First-principles data

Within optB88-vdW, a sheet of NbWS2Se2 (Cm) (1 layer) is found to have a density of states within about 0.2 eV of the Fermi level of 0.561 states/eV per atom.
The (111) facet of cubic Al1 Co3 (Pm-3m) (t<sub>film</sub> = 4.1 Å) was studied in PBEsol, where its density of states within about 0.2 eV of the Fermi level equals 1.121 states/eV per atom, its spin polarisation near the Fermi level equals -70.56 % and its largest spin moment on one atom equals 1.583 μB.
The (100) facet of D023 zirconium trialuminide (I4/mmm) (t<sub>film</sub> = 6.0 Å) was studied in PBE, where its density of states within about 0.2 eV of the Fermi level equals 0.713 states/eV per atom.
Within optB88-vdW, an ultrathin sheet of hexagonal tantalum diselenide (P6<sub>3</sub>/mmc) (4L) is found to have a density of states within about 0.2 eV of the Fermi level of 0.823 states/eV per atom.
Within PW91, rock-salt indium(III) arsenide is found to have a density of states within about 0.2 eV of the Fermi level of 0.629 states/eV per atom and a mean Fermi velocity of 7.807 10⁵ m/s.
The (100) facet of orthorhombic Mn2 Sn1 Ti1 (Ama2) (t<sub>film</sub> = 6.6 Å) was studied in PW91 (remark: doubtful), where its density of states within about 0.2 eV of the Fermi level equals 0.954 states/eV per atom, its spin polarisation near the Fermi level equals -25.02 % and its largest spin moment on one atom equals 2.946 μB.
The (001) facet of Pt2Mo-type VNi<sub>2</sub> (Immm) (t<sub>film</sub> = 15.0 Å) was studied in PBEsol, where its density of states within about 0.2 eV of the Fermi level equals 1.093 states/eV per atom.
Within PBEsol, a (11-20) slab of Al1 Ca1 Si1 (film thickness ~10 Å, plane indexed on the ordered lattice, Cd replacing the outermost Ca atoms) is found to have a density of states within about 0.2 eV of the Fermi level of 0.480 states/eV per atom.
The (11-20) surface of Na6SiTe (P-6m2) (13.3 Å film) was studied in PBE, where its density of states within about 0.2 eV of the Fermi level equals 0.336 states/eV per atom.
Within revPBE, tetragonal Mn1 P1 V1 (P4/nmm) (remark: doubtful) is found to have a density of states within about 0.2 eV of the Fermi level of 0.754 states/eV per atom, a spin polarisation near the Fermi level of -33.54 % and a largest spin moment on one atom of 1.570 μB.
Within LDA, the (10-10) facet of hexagonal C2 Ge1 Ta1 (P6<sub>3</sub>mc) (t<sub>film</sub> = 8.4 Å) is found to have a density of states within about 0.2 eV of the Fermi level of 0.322 states/eV per atom.
The (110) facet of tetragonal C2 Ta1 Ti1 (P4/mmm) (t<sub>film</sub> = 11.0 Å) was studied in r2SCAN, where its density of states within about 0.2 eV of the Fermi level equals 0.293 states/eV per atom.